According to r²SCAN, Ac4O2S3F2 (P-3m1) has an energy above hull of 11 meV/atom, a cohesive energy of 6.22 eV/atom, a density of 7.42 g/cm³ and a formation energy with spin-orbit coupling of -3.451 eV/atom.
According to r²SCAN, Eu(TeO3)Br (No. 62) has an energy above hull of 0.0 meV/atom, a cohesive energy of 4.32 eV/atom, a density of 5.31 g/cm³ and a formation energy with spin-orbit coupling of -1.941 eV/atom.